Calculated properties

formula	case	method	remark	E_form(ε_biax = -2%) − E_form(ε_biax = 0), (001) plane, q = +2, EF = EV [meV]
monoclinic ZrO2	La_Zr–Cl_O center, global-minimum configuration found for each charge state	HSE06 hybrid DFT	it may have changed its form; not checked against measurements	452